Computed values

r2SCAN meta-GGA gives orthorhombic Ca2Zn3 [Immm, #71] a lattice constant a of 4.438 Å, a lattice constant b of 5.332 Å and a lattice constant c of 9.471 Å.
HSE06 hybrid DFT predicts that the (010) facet of orthorhombic CaCuIn2 [Cmcm, #63] (10.6 Å film) has a calculated band gap of 0.00 eV.
rev-vdW-DF2 gives a (101) film of Y5RuAg4 (about 10 Å thick (on the ordered crystal's own axes)) a work function of 3.62 eV.
r²SCAN+D3(BJ) gives monoclinic PdPt2Se5Te [Cm, #8] a density of 8.928 g/cm³, a mean distance to the nearest neighbour of 2.534 Å, a lattice constant a of 6.590 Å, a lattice constant b of 11.38 Å, a lattice constant c of 5.053 Å and a β of the conventional cell of 90.60 °.
LAK gives a neutral gallium-on-palladium antisite defect (Ga_Pd) in rhombohedral Ca2GaPd3 [R-3m, #166] (24-atom cell, from the pure elements) (remark: doubtful: it includes the strain energy of another functional's geometry) a formation energy of 0.53 eV.
optB88-vdW predicts that the (110) facet of tetragonal Cu4ScZr3 [P4/mmm, #123] (4.5 Å film) has a density of states within about 0.2 eV of the Fermi level of 1.226 states/eV per atom.
DFT-LDA gives a lead substitutional on cadmium (Pb_Cd) in tetragonal CdCu2GeTe4 [I-42m, #121] (1 in 5) (remark: doubtful: it includes the strain energy of another functional's geometry) a substitution energy of 0.79 eV.
GGA-PBEsol predicts that orthorhombic yttrium fluoroselenide [Pnma, #62] has a calculated widest gap near the Fermi level of 2.349 eV and a calculated gap between filled and empty levels of 2.349 eV.
GGA-PBEsol gives the (010) facet of monoclinic AsBa2OPZn2 [Cm, #8] (4.0 Å film) an ionization energy of 3.26 eV.
r2SCAN meta-GGA predicts that the (100) facet of monoclinic CrRu2 [C2/m, #12] (9.3 Å film) has a surface energy of 2.86 J/m2.
r2SCAN meta-GGA predicts that a neutral missing oxygen atom (v_O) (site 3 of 8) in monoclinic BiO4Te [Cc, #9] (24-atom cell) has a largest shift of a host atom of 0.444 Å.
PET-OMat-S (machine-learned potential) predicts that orthorhombic Ba3Cd2Pd2 [Immm, #71] has a volume of 33.7 Å³/atom.